Computed values

orthorhombic Dy3O4Br in Cmcm, No. 63; r²SCAN (remark: 4f levels left out); energy above hull: 0.0 meV/atom; density: 7.62 g/cm³
monoclinic C4HClN2S2 in P21/c, No. 14; r²SCAN+rVV10; nearest neighbours (C–H): 1.08 Å; nearest neighbours (C–N): 1.16 Å; nearest neighbours (C–C): 1.37 Å; nearest neighbours (N–S): 1.63 Å; nearest neighbours (C–Cl): 1.72 Å; nearest neighbours (C–S): 1.74 Å
monoclinic Rb2InHCl6 in Cm, No. 8; r²SCAN+rVV10; formation energy: -1.66 eV/atom
tetragonal La2MoO5 in P4/m, No. 83; r²SCAN+U; formation energy: -3.16 eV/atom
orthorhombic Tm3Fe4Ge4 in Immm, No. 71; r²SCAN; formation energy: -0.53 eV/atom
KAgGeF6 in P312; r²SCAN; mean Bader basin volume (K): 20.9 Å³; mean Bader basin volume (Ag): 21.7 Å³; mean Bader basin volume (Ge): 5.4 Å³; mean Bader basin volume (F): 15.9 Å³
LaMgZn4 in P6/mmm; r²SCAN; quadrupole coupling size (Mg): 1.55 MHz; highest NQR line (Mg): 0.466 MHz; field gradient Vzz (Zn): 3.03 ×10²¹ V/m²; field gradient's asymmetry (Zn): 0.00; quadrupole coupling size (Zn): 8.93 MHz; highest NQR line (Zn): 2.68 MHz
monoclinic Y2MgVO6 in C2/m, No. 12; HSE; computed band gap: 3.01 eV
triclinic CrSn2O5 in P-1, No. 2; r²SCAN+U; elastic constant (C11): 235 GPa; elastic constant (C12): 158 GPa; elastic constant (C13): 92.5 GPa; elastic constant (C22): 240 GPa; elastic constant (C23): 121 GPa; elastic constant (C33): 229 GPa
SrSn(AsO4)2 in C2/m; r²SCAN with spin–orbit coupling; r2SCAN gap with the coupling: 3.47 eV
orthorhombic Mg2RuH4 in Cmcm, No. 63; r²SCAN; mean electron effective mass: 0.83 m_e
triclinic C10H5ClO3 in P-1, No. 2; r²SCAN+rVV10; nearest neighbours (C–H): 1.08 Å; nearest neighbours (C–O): 1.22 Å; nearest neighbours (C–C): 1.36 Å; nearest neighbours (C–Cl): 1.72 Å
orthorhombic LaCrS3 in Pnma, No. 62; r²SCAN; shear modulus: 51.5 GPa; Young's modulus: 130 GPa; Poisson ratio: 0.26; density: 4.81 g/cm³; hydrostatic bulk modulus: 89.4 GPa; universal anisotropy index: 0.31; vs experimental value: LaCrS3 (triclinic): density 4.24 g/cm³ (single crystal, X-ray density)
tetragonal NaAgIn2S4 in I-4, No. 82; r²SCAN+rVV10 shifted to the HSE06 gap; refractive index at long wavelengths: 2.26; electronic permittivity: 5.11; refractive index at 589 nm: 2.44; birefringence at long wavelengths: 0.050; birefringence at 589 nm: 0.020; onset of direct absorption at 1 per μm: 2.32 eV
hexagonal ordered LiTa0.5Nb0.5Se2 in P-6m2, No. 187; r²SCAN; nearest neighbours (Nb–Se): 2.62 Å; nearest neighbours (Ta–Se): 2.62 Å; nearest neighbours (Li–Se): 2.67 Å
orthorhombic Ba9La3Mg5Nb7O36 in Pmm2, No. 25; r²SCAN; energy above hull: 30 meV/atom; cohesive energy: 6.34 eV/atom; density: 6.16 g/cm³
triclinic C11H17ClO2 in P-1, No. 2; r²SCAN+rVV10; mean electron effective mass: 4.00 m_e
monoclinic MnS2 in C2/m, No. 12; r²SCAN+rVV10; field gradient Vzz (Mn): -0.55 ×10²¹ V/m²; field gradient's asymmetry (Mn): 0.98; quadrupole coupling size (Mn): 4.35 MHz; highest NQR line (Mn): 1.16 MHz
Sr2Ag3RuO6 in C2/m; r²SCAN; mean spins with what they induce (Ru): 3 μB
orthorhombic Ta2NbW3Mo6 in Immm, No. 71; r²SCAN; reflectance (450 nm): 55 %; reflectance (550 nm): 52 %; reflectance (633 nm): 57 %; reflectance (650 nm): 59 %
monoclinic Ca2MgPtO6 in C2/m, No. 12; r²SCAN; mean Bader basin volume (Ca): 11.8 Å³; mean Bader basin volume (Mg): 4.4 Å³; mean Bader basin volume (Pt): 10.9 Å³; mean Bader basin volume (O): 12.8 Å³
tetragonal ScCuAg in P4/mmm, No. 123; r²SCAN; states at the Fermi level: 0.35 per eV per atom
Ti2CoIr2AuAl2 in P-4m2; r²SCAN; formation energy: -0.77 eV/atom
Rb5LiSb2 in P63/mmc; r²SCAN+rVV10; distance to the next valence band: 0.00 eV
rhombohedral Co2FePaO6 in R3, No. 146; r²SCAN+U; net magnetic moment: 0.50 μB/atom
LiInSnCl6 in P-31c; r²SCAN+rVV10; mean Bader charge (Li): 0.91 e; mean Bader charge (In): 1.75 e; mean Bader charge (Sn): 1.40 e; mean Bader charge (Cl): -0.68 e
trigonal Ag5Ge2O6 in P-31m, No. 162; r²SCAN; nearest neighbours (Ge–O): 1.94 Å; nearest neighbours (Ag–O): 2.29 Å
Mg2Ag3Ga8 in C2/m; r²SCAN; states at the Fermi level per eV per atom of its element (Ag 4d): 0.063; states at the Fermi level per eV per atom of its element (Ga 4s): 0.094; states at the Fermi level per eV per atom of its element (Ga 4p): 0.34
SrScNpO6 in P-31c; r²SCAN; mean Bader basin volume (Sr): 18.0 Å³; mean Bader basin volume (Sc): 8.6 Å³; mean Bader basin volume (Np): 13.3 Å³; mean Bader basin volume (O): 16.3 Å³
orthorhombic LaYRh2In4 in Amm2, No. 38; r²SCAN; reflectance (450 nm): 52 %; reflectance (550 nm): 47 %; reflectance (633 nm): 51 %; reflectance (650 nm): 51 %
tetragonal YRhCuSi2 in I-4m2, No. 119; r²SCAN; mean Bader basin volume (Y): 14.7 Å³; mean Bader basin volume (Rh): 19.8 Å³; mean Bader basin volume (Cu): 13.5 Å³; mean Bader basin volume (Si): 16.0 Å³
hexagonal TbGa3 in P63/mmc, No. 194; r²SCAN; absorption of a small sphere in water (400 to 700 nm): 9.2 μm²/μm³; absorption of a small sphere in water (700 to 1350 nm): 3.0 μm²/μm³